Crystal	Space group	Case	Theory	Remark	Result
In₇Te₁₀	R32	Pb_In defect (site 1 of 3), 1 out of 14	r²SCAN	-	lattice constant a 15.32 Å; lattice constant c 19.30 Å; mean distance from the doped site to its 4 nearest neighbours 3.033 Å; change in volume per atom 1.120 %
MgNa₂H₄S₂O₈	P1̄	-	HSE06+D3(BJ)	-	calculated widest gap near the Fermi level 6.756 eV; calculated gap between filled and empty levels 6.756 eV
GaTi₂N	-	(112̄0)-oriented film, ≈9-Å-thick layer, indices in the ordered crystal's lattice basis	DFT-LDA	-	density of states within about 0.2 eV of the Fermi level 0.606 states/eV per atom
Al₆Cu₃Ni₂Pt	I4mm	-	DFT-LDA	-	density of states within about 0.4 eV of the Fermi level 0.268 states/eV per atom
Ti2GaC MAX phase	P63/mmc	Hf substituting for Ti, 1 in 16	HSE12	-	density of states within about 0.4 eV of the Fermi level 0.232 states/eV per atom
NbK₃Se₂Te₂	Fmm2	V_Nb⁰ defect, 32-atom simulation cell	r²SCAN	-	net spin moment of the cell 1 μB; largest spin moment on one atom 0.235 μB
Ca3Cu4Si2	C2/m	(010) surface, 8.0 Å film	SG4	doubtful: it includes the strain energy of another functional's geometry	surface energy 1.19 J/m2
fergusonite NbYO₄	-	Si_Nb defect, 1 out of 4	r²SCAN	-	substitution energy 3.16 eV
Zn₄Mg₈Sr	I4/mmm	-	LAK	-	density of states within about 0.4 eV of the Fermi level 0.362 states/eV per atom
Sn₂VO₆	C2/m	-	HISS	doubtful	hole mass (harmonic mean over directions) 1.499 m_e
NiPtBa₆	P3̄1c	-	PET-OMat-S (machine-learned potential)	-	volume 49.0 Å³/atom
alpha-UNa₂O₄	-	(100) slab, 5.7-Å-thick slab	HISS+SOC	-	ionization energy 6.95 eV
TiSTe	P2/m	-	r²SCAN+D3(BJ)	-	energy of formation -1.20 eV/atom
OsCrTlO₆	P312	Crᵢ⁰ defect, 27-atom simulation cell	HSE	doubtful: the moment doesn't fit the electron count, so bands are partly filled on this k-mesh	calculated gap between filled and empty levels 0.000 eV; net spin moment of the cell 8.75 μB; largest spin moment on one atom 2.844 μB
Cu₂GeS₃	Imm2	In_Ge defect, 1 out of 5	GGA-PBEsol	-	density of states within about 0.4 eV of the Fermi level 0.236 states/eV per atom
SnV₆Ge	Pm3̄	Sb_Sn defect, 1 out of 4	r²SCAN	-	lattice constant a 4.836 Å; mean distance from the doped site to its 12 nearest neighbours 2.723 Å; change in volume per atom -0.174 %